DFT results

Within HSE06 ΔSCF on r²SCAN+rVV10 geometries, an O atom (bonded to C, and to In of the surface; accepting an H bond from O) of intact adsorbed hexafluoroacetylacetone (enol) on bare (110) face of InP (coverage 0.68 × 10¹⁴ cm⁻²) (remark: its lab check passed, but had no case like this) is found to have an O 1s binding energy (referenced to the vacuum level of the adsorbate-free surface, calibrated to one measured line) of 535.96 eV.